Calculated properties

formula & symmetry & system & experiment & functional & remark & result \\
\hline
ordered Sn$_{0.25}$Ge$_{0.375}$Si$_{0.375}$ & P3m1, no. 156 & gallium dopant on a germanium site (GaGe) (site 3 of 3), 1/12 substitution & - & DFT-PBEsol & - & lattice constant a 4.078 Å; lattice constant c 13.54 Å; mean distance from the doped site to its 4 nearest neighbours 2.521 Å; change in volume per atom -0.357 % \\
InBP$_2$ & P3m1, no. 156 & - & - & DFT-PBE & - & lattice constant a 3.654 Å; lattice constant c 6.363 Å; density 4.234 g/cm³; mean distance to the nearest neighbour 2.142 Å; shortest distance between two atoms 1.959 Å \\
Cd$_2$TiSnO$_6$ & R3, no. 146 & antimony dopant on a cadmium site (SbCd) (site 1 of 2), 1/8 substitution & - & DFT (r2SCAN) & - & lattice constant a 5.432 Å; lattice constant c 14.88 Å; mean distance from the doped site to its 6 nearest neighbours 2.296 Å; change in volume per atom 1.147 % \\
indium metal (In) & I4/mmm, no. 139 & - & a = 4.594 Å (A6, 293 K) & DFT (r2SCAN) & doubtful: the cell's symmetry or starting geometry may have kept it from a lower structure & lattice constant a 3.391 Å; lattice constant c 4.572 Å \\